* ordered Mg0.5Cd0.5S (space group P-4m2), Cu substitutional on Cd: r2SCAN, against HSE06's band edges defect's donor level, below the conduction-band bottom 2.76 eV, defect's acceptor level, above the valence-band top 1.57 eV, defect's deepest level, from the nearer band edge 1.57 eV
* Ruddlesden-Popper Ba2ZrO4 (space group I4/mmm), interstitial H: r2SCAN, against HSE06's band edges defect's donor level, below the conduction-band bottom 1.34 eV, defect's deepest level, from the nearer band edge 1.34 eV, defect's acceptor level, above the valence-band top 3.26 eV, formation energy of interstitial H⁺ at the valence-band top, from H2 gas -1.73 eV
* Zr3SnO8 (space group P-43m), interstitial Cu: r2SCAN, against HSE06's band edges defect's donor level, below the conduction-band bottom 0.71 eV, defect's deepest level, from the nearer band edge 1.99 eV, defect's acceptor level, above the valence-band top 5.06 eV
* Ba4Ti3O10 (space group Fmm2), Na at an interstitial site: r2SCAN, against HSE06's band edges (remark: with a trapped carrier that spread in a larger cell) defect's donor level, below the conduction-band bottom 0.38 eV, defect's deepest level, from the nearer band edge 0.38 eV
* strontium orthostannate (space group Cmce), Co at an interstitial site: r2SCAN, against HSE06's band edges defect's donor level, below the conduction-band bottom 0.63 eV, defect's deepest level, from the nearer band edge 1.42 eV
* GeSi7 (space group P-43m), interstitial Li: a hydrogen-like model (on r2SCAN's band mass) (remark: a hydrogen-like estimate) defect's donor level, below the conduction-band bottom 0.03 eV, defect's deepest level, from the nearer band edge 0.03 eV
* MgHg2Cd2Se5 (space group I-4m2), Be at an interstitial site: a hydrogen-like model (on r2SCAN+rVV10's band mass) (remark: a hydrogen-like estimate) defect's donor level, below the conduction-band bottom 0.01 eV, defect's deepest level, from the nearer band edge 0.03 eV
* Pb8Zr5Ti3O24 (space group Pm), Tl substitutional on Pb: r2SCAN, against HSE06's band edges defect's donor level, below the conduction-band bottom 2.61 eV, defect's acceptor level, above the valence-band top 1.01 eV, defect's deepest level, from the nearer band edge 1.01 eV, peak of the defect's emission 1.78 eV, defect's classical barrier to capture 0.76 eV
* delta′-strontium metasilicate, N at an interstitial site: r2SCAN, against HSE06's band edges defect's donor level, below the conduction-band bottom 4.63 eV, defect's acceptor level, above the valence-band top 3.54 eV, defect's deepest level, from the nearer band edge 2.97 eV
* titanium(IV) carbonate (space group R-3), H at an interstitial site: r2SCAN+rVV10, against HSE06's band edges defect's donor level, below the conduction-band bottom 0.74 eV, defect's deepest level, from the nearer band edge 0.74 eV, formation energy of interstitial H⁺ at the valence-band top -2.47 eV
* guanajuatite (bismuth selenide), Sn substitutional on Bi: r2SCAN+rVV10, against HSE06's band edges defect's donor level, below the conduction-band bottom 0.85 eV, defect's acceptor level, above the valence-band top 0.68 eV, defect's deepest level, from the nearer band edge 0.68 eV, peak of the defect's emission 0.52 eV
* Ag2InGaTe2Se2 (space group C2), F at an interstitial site: r2SCAN+rVV10, against HSE06's band edges defect's donor level, below the conduction-band bottom 0.95 eV, defect's acceptor level, above the valence-band top 0.20 eV, defect's deepest level, from the nearer band edge 0.20 eV
* perovskite YGaO3 (space group Pnma), Cu at an interstitial site: r2SCAN, against HSE06's band edges defect's donor level, below the conduction-band bottom 0.66 eV, defect's deepest level, from the nearer band edge 2.02 eV, defect's acceptor level, above the valence-band top 5.46 eV
* strontium indate (space group Pnma), vacancy on the Sr sublattice: r2SCAN, against HSE06's band edges defect's donor level, below the conduction-band bottom 2.65 eV, defect's acceptor level, above the valence-band top 1.05 eV, defect's deepest level, from the nearer band edge 1.18 eV
* Rh2O3(II)-type alumina, Ag substitutional on Al: r2SCAN, against HSE06's band edges defect's donor level, below the conduction-band bottom 5.69 eV, defect's acceptor level, above the valence-band top 3.05 eV, defect's deepest level, from the nearer band edge 3.41 eV
* ordered In0.125Ga0.875As (space group F-43m), Ag at an interstitial site: a hydrogen-like model (on r2SCAN's band mass) (remark: a hydrogen-like estimate) defect's donor level, below the conduction-band bottom 0.00 eV, defect's deepest level, from the nearer band edge 0.00 eV
* NiSi64 (space group R-3m), F at an interstitial site: r2SCAN, against HSE06's band edges defect's donor level, below the conduction-band bottom 0.25 eV, defect's acceptor level, above the valence-band top 0.64 eV, defect's deepest level, from the nearer band edge 0.25 eV
* magnesium heptaboride (space group Imma), Co substitutional on B: r2SCAN, against HSE06's band edges defect's donor level, below the conduction-band bottom 1.41 eV, defect's acceptor level, above the valence-band top 1.99 eV, defect's deepest level, from the nearer band edge 0.75 eV
* Bi2ZrO5 (space group Pnma), interstitial Fe: r2SCAN, against HSE06's band edges defect's donor level, below the conduction-band bottom 0.03 eV, defect's deepest level, from the nearer band edge 0.58 eV
* stannite Cu2ZnSiTe4 (space group I-42m), Ga at an interstitial site: r2SCAN+rVV10, against HSE06's band edges defect's donor level, below the conduction-band bottom 0.02 eV, defect's deepest level, from the nearer band edge 0.02 eV
* K2NiF4-type Ca2SiO4 (space group I4/mmm), interstitial Ga: r2SCAN, against HSE06's band edges defect's donor level, below the conduction-band bottom 1.83 eV, defect's acceptor level, above the valence-band top 4.29 eV, defect's deepest level, from the nearer band edge 2.87 eV
* K2Zn2O3 (space group P2_1/c), H at an interstitial site: a hydrogen-like model (on r2SCAN's band mass) (remark: a hydrogen-like estimate) defect's donor level, below the conduction-band bottom 0.04 eV, defect's deepest level, from the nearer band edge 0.04 eV
* cinnabar (mercury sulfide) (space group P3_221), As substitutional on S: r2SCAN+rVV10, against HSE06's band edges defect's donor level, below the conduction-band bottom 1.74 eV, defect's acceptor level, above the valence-band top 0.96 eV, defect's deepest level, from the nearer band edge 0.96 eV
* ordered Sb2Se2.25S0.75 (space group P-1), Sn substitutional on Sb: r2SCAN+rVV10, against HSE06's band edges defect's donor level, below the conduction-band bottom 0.95 eV, defect's acceptor level, above the valence-band top 0.54 eV, defect's deepest level, from the nearer band edge 0.54 eV
* hexagonal gallium(III) sulfide (space group P6_1), Cr substitutional on Ga: r2SCAN, against HSE06's band edges defect's donor level, below the conduction-band bottom 2.48 eV, defect's acceptor level, above the valence-band top 1.83 eV, defect's deepest level, from the nearer band edge 1.10 eV
* Hg2Ge2AsP3 (space group C2), Al at an interstitial site: a hydrogen-like model (on r2SCAN's band mass) (remark: a hydrogen-like estimate) defect's donor level, below the conduction-band bottom 0.00 eV, defect's deepest level, from the nearer band edge 0.02 eV
* Lu2Mo4O15 (space group P2_1/c), Ga at an interstitial site: r2SCAN, against HSE06's band edges defect's donor level, below the conduction-band bottom 0.66 eV, defect's deepest level, from the nearer band edge 1.79 eV
* MgCdSi2P4 (space group I-4), Ni at an interstitial site: r2SCAN, against HSE06's band edges defect's donor level, below the conduction-band bottom 1.52 eV, defect's deepest level, from the nearer band edge 0.59 eV
* ordered Sc0.25Al0.75N (space group Cm), Zn at an interstitial site: r2SCAN, against HSE06's band edges defect's donor level, below the conduction-band bottom 1.38 eV, defect's acceptor level, above the valence-band top 4.74 eV, defect's deepest level, from the nearer band edge 1.46 eV
* γ-TeO2 (space group P212121), interstitial H: r2SCAN, against HSE06's band edges defect's donor level, below the conduction-band bottom 1.03 eV, defect's deepest level, from the nearer band edge 1.03 eV, defect's acceptor level, above the valence-band top 3.22 eV, formation energy of interstitial H⁺ at the valence-band top, from H2 gas -1.69 eV
* rock-salt CaO (space group Fm-3m), interstitial S: r2SCAN, against HSE06's band edges defect's donor level, below the conduction-band bottom 4.22 eV, defect's acceptor level, above the valence-band top 4.05 eV, defect's deepest level, from the nearer band edge 1.26 eV
* Sr4Bi2O (space group I4mm), Ti substitutional on Sr: r2SCAN+rVV10, against HSE06's band edges defect's donor level, below the conduction-band bottom 0.28 eV, defect's deepest level, from the nearer band edge 0.28 eV